Simulation summary

hydrogen interstitial in a-InGaZnO4 (q = -1, H–In = 1.80 and 2.17 Å, nearest O at 2.48 Å from H) was studied in r²SCAN (remark: a learned potential made the glass; this method's wavenumbers just missed their lab check), where its ω_max of H (harmonic) equals 1582 cm⁻¹ and its Bader net charge on hydrogen equals -0.44 e.

Within r²SCAN, H interstitial in an amorphous In-Si mixed oxide (In:Si = 14:1 by moles of metal) (q = -1, H–In = 1.83 and 1.96 Å, nearest O at 2.27 Å from H) (remark: a learned potential made the glass; this method's wavenumbers just missed their lab check) is found to have an ω_max of H (harmonic) of 1516 cm⁻¹ and a Bader net charge on hydrogen of -0.42 e.

Within r²SCAN, interstitial H in amorphous In-Al-Zn oxide (In:Al:Zn = 3:1:2) (charge -1, with H bonded to In at 1.74 Å, and 2.59 Å from the nearest O) (remark: a learned potential made the glass; this method's wavenumbers just missed their lab check) is found to have an ω_max of H (harmonic) of 1739 cm⁻¹ and a Bader net charge on hydrogen of -0.34 e.

an O vacancy holding one H in amorphous In-Mg oxide (In:Mg = 5:1) (charge +1, with H bonded to In at 1.87 Å, In at 2.13 Å, In at 2.18 Å, and 2.54 Å from the nearest O) was studied in r²SCAN (remark: a learned potential made the glass; this method's wavenumbers just missed their lab check), where its ω_max of H (harmonic) equals 1398 cm⁻¹ and its Bader net charge on hydrogen equals -0.50 e.

H interstitial in 1:1:1 (In:Ga:Mg) amorphous In-Ga-Mg oxide (q = -1, H–Mg = 1.81 and 1.83 Å, nearest O at 2.69 Å from H) was studied in r²SCAN (remark: a learned potential made the glass; this method's wavenumbers just missed their lab check), where its ω_max of H (harmonic) equals 1710 cm⁻¹ and its Bader net charge on hydrogen equals -0.80 e.

Within r²SCAN, an O vacancy with one H inside, in amorphous SnZnO (cation ratio Sn:Zn = 2:1) (q = +1, H–Sn = 1.87 Å, nearest O at 2.58 Å from H) (remark: a learned potential made the glass; this method's wavenumbers just missed their lab check) is found to have an ω_max of H (harmonic) of 1343 cm⁻¹ and a Bader net charge on hydrogen of -0.51 e.

H interstitial in an amorphous In-Nb mixed oxide (In:Nb = 5:1 by moles of metal) (q = -1, H–Nb = 1.84 Å, nearest O at 2.36 Å from H) was studied in r²SCAN (remark: a learned potential made the glass; this method's wavenumbers just missed their lab check), where its ω_max of H (harmonic) equals 1622 cm⁻¹ and its Bader net charge on hydrogen equals -0.50 e.

V_OH defect (one H inside an O vacancy) in a-In-Sn-Zn-O with In:Sn:Zn = 4:1:1 (q = -1, H–In = 1.78 and 1.89 Å, nearest O at 2.40 Å from H) was studied in r²SCAN (remark: a learned potential made the glass; this method's wavenumbers just missed their lab check), where its ω_max of H (harmonic) equals 1813 cm⁻¹ and its Bader net charge on hydrogen equals -0.42 e.

H interstitial in 3:1:2 (In:Mg:Zn) amorphous In-Mg-Zn oxide (q = -1, H–In = 1.81 Å, nearest O at 2.70 Å from H) was studied in r²SCAN (remark: a learned potential made the glass; this method's wavenumbers just missed their lab check), where its ω_max of H (harmonic) equals 1446 cm⁻¹ and its Bader net charge on hydrogen equals -0.44 e.

Within r²SCAN, an O vacancy with one H inside, in amorphous InSiO (cation ratio In:Si = 5:1) (q = +1, H–In = 1.77 and 2.09 Å, nearest O at 2.54 Å from H) (remark: a learned potential made the glass; this method's wavenumbers just missed their lab check) is found to have an ω_max of H (harmonic) of 1631 cm⁻¹ and a Bader net charge on hydrogen of -0.39 e.